Simulation summary

According to PBEsol, Hf<sub>2</sub>Pt<sub>2</sub>InSb [I-42d, tetragonal] has a bulk modulus of 152 GPa. At the PBEsol level, In<sub>2</sub>SiO<sub>5</sub> [P-1, triclinic] shows a bulk modulus of 123 GPa. At the r2SCAN level, W<sub>2</sub>IrRh<sub>5</sub> [Amm2, orthorhombic] shows a bulk modulus of 324 GPa. According to r2SCAN, Ti2B [C2/m] has a bulk modulus of 159 GPa. According to PBEsol, KAcCl<sub>4</sub> [P4/mmm, tetragonal] has a bulk modulus of 28 GPa. At the PET-OMat-S (machine-learned potential) level, HfBi3 [Cmcm] shows a bulk modulus of 55 GPa. According to PBEsol, SrCaS4 [P4/nbm] has a bulk modulus of 58 GPa. At the MEAM (force field) level, TiPd<sub>8</sub> [I4/mmm, tetragonal] shows a bulk modulus of 189 GPa. According to GAM, Zn<sub>2</sub>Al<sub>3</sub>GaSe<sub>8</sub> [R-3m, rhombohedral] has a bulk modulus of 55 GPa. According to PET-OMat-S (machine-learned potential), ZrMo2SiC4 [P3m1] has a bulk modulus of 186 GPa. According to PBEsol, Mg<sub>4</sub>HgPbSe<sub>4</sub>Te<sub>2</sub> [Cm, monoclinic] has a bulk modulus of 40 GPa. According to PET-MAD-S 1.6 (machine-learned potential), BiInS3 [Pnma] has a bulk modulus of 34 GPa. According to PET-OMat-S (machine-learned potential), ZrNbCAs [P-3m1, trigonal] has a bulk modulus of 179 GPa. At the PBEsol level, Ag<sub>2</sub>Cu<sub>7</sub> [Immm, orthorhombic] shows a bulk modulus of 149 GPa. At the MACE-MPA-0 (machine-learned potential) level, V3AlN [Cmcm] shows a bulk modulus of 206 GPa. At the PBEsol level, BeCd<sub>3</sub>Se<sub>4</sub> [P-43m, cubic] shows a bulk modulus of 58 GPa.